| Crystal | Symmetry | Case | Functional | Remark | Result | experiment |
|---|---|---|---|---|---|---|
| ordered CuS0.5Se0.5 | P3m1, trigonal | neutral S vacancy defect (site 1 of 3), pure-element reservoirs, 36-atom supercell | PET-OMat-S (machine-learned potential) | - | defect formation energy 0.83 eV | - |
| (0001) corundum-type Ga2O3 surface | - | 4.5 Å slab | revPBE | doubtful: it includes the strain energy of another functional's geometry | γ_surf 0.96 J/m^2 | - |
| C1 Si1 Sn1 Ta1 | Pmm2, orthorhombic | neutral Ta vacancy defect, pure-element reservoirs, 32-atom supercell | PET-OMAD-S (machine-learned potential) | - | defect formation energy 1.11 eV | - |
| HfTa2C3 | P-3m1 | Ti substituting for Hf, 1 in 4 | DFT-PBE | - | substitution energy E_sub 0.30 eV | - |
| ordered GaTa0.25Nb0.75O4 | I-42m, tetragonal | - | DFT-r2SCAN | - | m_h* (harmonic average over directions) 1.284 m_e; mixing enthalpy with respect to I-4m2 GaNbO4 and I-4m2 GaTaO4 0.239 meV atom⁻¹ | - |
| (110) zinc-blende HfC surface | - | 7.1 Å slab | DFT (LDA) | doubtful: it includes the strain energy of another functional's geometry | γ_surf 2.33 J/m^2 | HfC (phase not stated): mean surface energy = 1.825 J/m² (1773 K, multiphase equilibrium) |
| (001) La1 Mn1 Si2 surface | Cmcm, orthorhombic | 8.0 Å slab | r²SCAN+rVV10 | - | net magnetization 0.73 μB per atom | - |
| SnGe4Si | Imm2 | (100) surface, 4.1 Å film, hydrogen-capped | DFT-PBEsol | - | surface formation energy with respect to the bulk and H2 molecules 0.325 J/m^2 | - |
| Hf3ZrSe8 | C2/m | sheet, 2 layers | PBE0@PBE | - | ionization energy 6.35 eV | - |
| Te2 Ti1 | R3m, rhombohedral | freestanding sheet, 2L | DFT (LDA) | doubtful | ionization energy 5.50 eV | - |
| Hf3AlN | Cmcm | - | DFT-r2SCAN | - | lattice constant a 3.303 Å; cell parameter along the b axis 11.32 Å; lattice parameter c 8.840 Å; ρ 11.58 g/cc; average distance from each atom to its closest neighbor 2.359 Å; average distance d_avg from N to the 6 nearest atoms 2.241 Å | Hf3AlN (phase not stated): density = 11.2 g/cm³ (ceramic) |
| ordered Mg0.4Zn0.6O | Imm2, orthorhombic | neutral Zn vacancy defect (site 1 of 2), pure-element reservoirs, 30-atom supercell | MACE-MPA-0 (machine-learned potential) | - | defect formation energy 4.53 eV | - |
| (001) Ge1 Sb1 surface | Fm-3m, cubic | 8.6 Å slab | DFT-PBE | doubtful: it includes the strain energy of another functional's geometry | γ_surf 0.28 J/m^2 | - |
| Ge1 N2 Zn1 | P3m1, trigonal | Bi at the Zn position, doped with 25% bismuth | DFT-r2SCAN | - | lattice constant a 3.250 Å; lattice parameter c 5.603 Å; average distance from the dopant site to its 4 nearest neighbors 2.280 Å; volume change per atom 10.07 % | - |
| (001) B1 HfN surface | - | 9.1 Å slab | DFT-PBE | - | density of states within about 0.2 eV of the Fermi energy 0.451 states/eV per atom | - |
| MoNbS4 | P-6m2 | neutral Mo interstitial, 24-atom cell | GFN1-xTB (tight binding) | - | density of states within about 0.4 eV of the Fermi energy 0.533 states/eV per atom | - |
| β-SnTe | - | Br at the Te position, site fraction 1/16 | DFT (LDA) | doubtful: it includes the strain energy of another functional's geometry | substitution energy E_sub -0.20 eV | - |
| Ag1 Bi1 K2 | Cmcm, orthorhombic | Ge at the Bi position, doped with 25% germanium | DFT-PBE | - | calculated E_gap (HOMO-LUMO) 0.111 eV | - |
| zinc-blende GaP | F-43m | (110) surface, 13.6 Å film | DFT-r2SCAN | - | γ_surf 0.92 J/m^2 | surface energy = 1.9 J/m² (zinc-blende, (110) face) |
| In1 Te1 | - | neutral In vacancy defect in a sheet, 36 atoms/cell | DFT (LDA) | doubtful | net μ_spin per cell 0.000 Bohr magnetons; maximum local spin moment 0.000 Bohr magnetons | - |
| ordered W0.25Mo0.75S2 | Pmm2, orthorhombic | neutral Mo vacancy defect (site 2 of 3), 24 atoms/cell | DFT (LDA) | doubtful: the moment doesn't fit the electron count, so bands are partly filled on this k-mesh | calculated E_gap (HOMO-LUMO) 0.000 eV | - |
| C1 Ta2 | - | (10-10) slab, around 8 angstroms thick, outermost tantalum swapped out for niobium | DFT-r2SCAN | - | density of states within about 0.2 eV of the Fermi energy 0.649 states/eV per atom | - |
| Pd2GeSi | Pmn21 | (100) surface, 6.9 Å film | revPBE | doubtful: it includes the strain energy of another functional's geometry | γ_surf 1.19 J/m^2 | - |
| (11-20) rosiaite-type CaSb2O6 surface | - | 10.5 Å slab | HSE06@PBE | - | electron affinity 4.98 eV | - |
| LiBeAs | P4/nmm | P substituting for As, 1 in 8 | DFT-HSE06 | - | calculated largest eigenvalue gap in the neighborhood of the Fermi level 1.656 eV; calculated E_gap (HOMO-LUMO) 1.656 eV | - |
| MnCo | P-6m2 | (11-20) surface, 7.3 Å film | DFT-PBEsol | doubtful | E_vac − E_F 4.13 eV | - |
| Nb1 Pd1 Se6 Ta1 | Cm, monoclinic | freestanding sheet, layer number N = 1 | rVV10 | - | average distance from each atom to its closest neighbor 2.569 Å; vertical height h between the lowest and highest atoms 3.966 Å; lattice constant a 3.422 Å; cell parameter along the b axis 19.22 Å | - |
| Mo3 S2 Se4 | - | freestanding sheet | Stillinger-Weber (force field) | doubtful: the cell and its end members may not have kept one structure | mixing enthalpy ΔH_mix with respect to MoSe2 and MoS2 in the same 2D structure 9.763 meV atom⁻¹ | - |
| diamond (C) | - | Si at a substitutional site, site fraction 1/32 | PBE0@PBE | - | calculated largest eigenvalue gap in the neighborhood of the Fermi level 5.517 eV; calculated E_gap (HOMO-LUMO) 5.517 eV | undoped C (diamond, Fd-3m): band gap = 5.5 eV (298 K) |
| C1 Ca1 N2 | R-3m, rhombohedral | - | PBE0 | - | calculated largest eigenvalue gap in the neighborhood of the Fermi level 5.550 eV; calculated E_gap (HOMO-LUMO) 5.550 eV | - |
| TiVO4 | I-4m2 | (100) surface, 3.8 Å film | DFT-PBE | - | net magnetization 0.16 μB per atom | - |
| ordered Sn0.5Ge0.5Se2 | P2/m, monoclinic | freestanding sheet, 4L | r²SCAN+D3(BJ) | - | ionization energy 5.98 eV | - |